DFT results

Task: estimate the binary-encounter-Bethe (BEB) theory on Hartree-Fock orbitals with an ωB97M-V threshold result for gaseous Ga(OEt) (name: ethoxogallium) (remark: not checked against measurements).
Answer: peak total electron-impact ionization cross section 9.95 Å² and electron energy at the peak of the ionization cross section 78 eV

Task: estimate the binary-encounter-Bethe (BEB) theory on Hartree-Fock orbitals with an ωB97M-V threshold result for gaseous CF3OCHF2 (name: difluoromethyl trifluoromethyl ether).
Answer: peak total electron-impact ionization cross section 8.70 Å²

Task: estimate the binary-encounter-Bethe (BEB) theory on Hartree-Fock orbitals with an ωB97M-V threshold result for gaseous SiH(OEt) (name: ethoxohydridosilicon) (remark: not checked against measurements).
Answer: peak total electron-impact ionization cross section 10.4 Å² and electron energy at the peak of the ionization cross section 72 eV

Q: What does binary-encounter-Bethe (BEB) theory on Hartree-Fock orbitals with an ωB97M-V threshold give for gaseous GeCl(OH)2 (name: chlorodihydroxogermanium) (remark: not checked against measurements)?
A: The peak total electron-impact ionization cross section is 9.19 Å² and the electron energy at the peak of the ionization cross section is 80 eV.